DFT results

With DFT (PBEsol), we obtain for L12 Cu3Al (at 3 gigapascals) (remark: without LO-TO splitting) an ω_max(Γ) of 314 1/cm. Calculations on VNbFeO6 (P1) with SevenNet-l3i5 (machine-learned potential) (remark: doubtful: it relaxed to a cell whose proportions differ from the given one's by over 8%) yield a mean atomic volume of 12.4 Å³ per atom. Calculations on NiCoTe2O2 (P4mm) ((001) biaxial strain, ε = -1.2%) with DFT (PBEsol) yield a lattice strain Δd/d0 of the (001) planes of 1.537 %. With r2SCAN+SOC, we obtain for Cu2Sn (P-3m1) a N(E) within ~0.2 eV of EF of 0.283 states/eV per atom. Calculations on Ga3Co4Fe (P4/mmm) with MACE-MPA-0 (machine-learned potential) yield an E_f of -0.24 eV per atom. Calculations on Ni2SrBaSi2 (P4mm) with MACE-MPA-0 (machine-learned potential) yield a Hill shear modulus of 14.78 GPa, a VRH-averaged elastic modulus E of 36.70 GPa, an elastic constant C11 of 93.65 GPa, an elastic constant C12 of -0.73 GPa, an elastic constant C13 of 17.28 GPa and an elastic constant C33 of 17.06 GPa. Calculations on Cd3STe2 (Cmc2_1) with HSE06 hybrid DFT yield a theoretical min. direct gap of 1.711 eV. Calculations on NaCd2AlS4 (I-42m) (on the lattice of NaMg2AlS4) with r2SCAN meta-GGA yield a theoretical min. direct gap of 2.773 eV.